| formula | symmetry | case | method | remark | result |
|---|---|---|---|---|---|
| Ta2WSnTe8 | P3m1, No. 156 | - | r2SCAN+rVV10 | without LO-TO splitting | ω_max(Γ) 234 cm^-1 |
| SrLaAg2Ga2 | P-3m1, No. 164 | - | HSE | - | density of states within about 0.2 eV of the Fermi energy 0.667 states/eV per atom; Voigt–Reuss–Hill shear modulus 18.69 GPa; E_VRH 49.22 GPa; elastic stiffness c11 87.35 GPa; elastic stiffness c12 45.12 GPa; elastic stiffness c13 26.60 GPa |
| Pb2HgSnSe4 | P2/m, No. 10 | - | mBEEF | - | enthalpy of formation -0.3 eV atom⁻¹ |
| PdAl2 | Fm-3m, No. 225 | +2.25% [110]/[001] shear strain | r²SCAN | - | average nearest-neighbor distance ⟨dNN⟩ 2.546 Å; d_min(Pd–first shell) 2.546 Å; distance from palladium to the furthest atom in its first coordination sphere 2.567 Å |
| ordered GaP0.2As0.4Sb0.4 | Imm2, No. 44 | - | SOGGA | doubtful: the gap is so narrow that the bands may be inverted | CBM effective mass 0.03 m0 |
| Mo2AlC | P63/mmc, No. 194 | in the Ta2AlC lattice | AM05 | - | density of states within about 0.2 eV of the Fermi energy 0.599 states/eV per atom |
| PbWO3 | Pm-3m, No. 221 | - | r²SCAN | - | unit-cell parameter a 4.001 Å; ρ 11.38 g/cm³; average nearest-neighbor distance ⟨dNN⟩ 2.166 Å |
| SrCa2PbTe4 | P2/m, No. 10 | - | r²SCAN | - | total (electronic + ionic) dielectric constant 20 |
| CoSi2Al6 | P-62m, No. 189 | in the CoGa2Al6 lattice | SCAN | - | density of states within about 0.2 eV of the Fermi energy 0.338 states/eV per atom |
| Ba6ZrSe8 | Fm-3m | - | DSH | - | calculated E_gap 3.6 eV |
| NiPt | R-3m, No. 166 | under biaxial strain of +1.5% in the (10-10) plane | r²SCAN | - | out-of-plane strain ε⊥ for the (10-10) orientation -1.152 % |
| Ga2AlN2As | P3m1, No. 156 | at 4 gigapascals | r²SCAN | - | volume change -2.913 % |
| Zr3NbN2 | Amm2 | - | HSE | - | density of states within about 0.2 eV of the Fermi energy 0.328 states/eV per atom |
| RbZnSb | P-6m2, No. 187 | - | PET-MAD-S 1.6 (machine-learned potential) | - | Voigt–Reuss–Hill shear modulus 19.30 GPa; E_VRH 46.75 GPa; elastic stiffness c11 78.61 GPa; elastic stiffness c12 20.28 GPa; elastic stiffness c13 7.50 GPa; elastic stiffness c33 36.39 GPa |
| ZrWS4 | P-6m2, No. 187 | - | rVV10 | - | bulk modulus 51 GPa |
| ScLa2 | I4/mmm, No. 139 | - | GGA-PBEsol | - | density of states within about 0.2 eV of the Fermi energy 1.760 states/eV per atom; ħω_p (directional average) 3.876 eV; ωp (basal plane) 4.114 eV; ħω_p,c 3.348 eV; orientationally averaged ρλ figure of merit 11.08 10⁻¹⁶ Ω m²; (ρλ)_ab 10.04 10⁻¹⁶ Ω m² |